Ag2SiS3 (space group Cmc2_1) by DFT (r2SCAN) → lowest optical phonon at the zone centre (negative if imaginary) 24.26 cm⁻¹, mean electronic relative permittivity 6.178, long-wavelength refractive index (mean over directions) 2.486
MgGa2As2O7 (space group R32) by DD-RSH-CAM → calculated band gap 6.86 eV
Nb3WSn2 (space group Amm2) by DFT (r2SCAN) → volume 18.6 Å³/atom
SnGe3Pb6 (space group I-4m2) by vdW-DF2 → density of states within about 0.2 eV of the Fermi level 0.289 states/eV per atom
NiIn2 (space group Fm-3m) by DFT (r2SCAN) → lattice constant a 6.170 Å, density 8.153 g/cm³, mean distance to the nearest neighbour 2.672 Å, mean distance from Ni to its 8 nearest neighbours 2.672 Å
NiAlGe (space group F-43m) by hybrid DFT (HSE06) → volume 14.5 Å³/atom
La3ScO6 (space group R-3) by DFT (r2SCAN) → volume 16.5 Å³/atom
ScMoC2 (space group P6_3/mmc) by r2SCAN+SOC → density of states within about 0.2 eV of the Fermi level 0.624 states/eV per atom
HfSn4S6Se4 (space group P3m1) by DSH → calculated band gap 1.22 eV
CrNiIrPt (space group Pmmm) by r2SCAN+rVV10 → formation energy -0.17 eV/atom
Zr6CuIn (space group Pm-3) by DFT (r2SCAN) → density of states within about 0.2 eV of the Fermi level 0.876 states/eV per atom
Ti4AgAl5 (space group P4/mmm) by DFT (PBEsol) → resistivity at 300 K 29.4 μΩ cm
ZrTa2Ga4 (space group I4/mmm) by DFT (PBEsol) → lowest optical phonon at the zone centre (negative if imaginary) 71.92 cm⁻¹, resistivity from phonons at 300 K (in the basal plane) 36.41 μΩ cm, resistivity from phonons at 300 K (along c) 35.72 μΩ cm, electron-phonon coupling constant λ 0.200, electrons' mean free path at 300 K 10.83 nm
Sr2N2H (space group C2/c) by DFT (PBEsol) → formation energy -0.64 eV/atom
Ir6Pb5Ge (space group R32) by SevenNet-0 (machine-learned potential) → bulk modulus 116 GPa
Re3S5Te (space group Cm) by optB86b-vdW (remark: doubtful: it includes the strain energy of another functional's geometry) → formation energy -0.36 eV/atom